Ba₂LaTaO₆ (C2/m), (001) biaxial strain, ε = -2% | PBEsol0 | calculated minimum direct energy gap 5.907 eV
beta-silicon nitride (P6₃/m), (0001) biaxial strain, ε = +1.5% | DFT-PBEsol (remark: doubtful) | electron effective mass 0.83 mₑ [experiment: Si3N4 (amorphous): electron mass 0.5 m_e (film, approximate value)]
TlCu₂TaS₄ (Ama2), (001) biaxial strain, ε = -2.4% | DFT-PBE | calculated minimum direct energy gap 1.465 eV
ordered Mg₀.₅Zn₀.₅CrO₃ (R3) | PBE+U | volume per atom 10.3 A^3/atom